DFT results

bromine-covered silicon (001) 2×1 surface, neutral Ge atom on Si's site, 2.36 nm² supercell
functional: HSE06-D3(BJ)//r2SCAN+rVV10
remark: r2SCAN+rVV10 missed its lab check
segregation energy to the first (top) atomic layer from the 9th (negative = energetically favored): 0.19 eV
segregation energy from the ninth to the second atomic layer, negative if favourable: -0.03 eV
E(layer 3, between dimer rows) − E(layer 9): -0.03 eV
ΔE(9→3) under a dimer row, negative when favorable: 0.03 eV
fourth-layer segregation energy between the dimer rows, referenced to the ninth layer, negative if favourable: -0.03 eV
E(layer 4, under a dimer row) − E(layer 9): 0.04 eV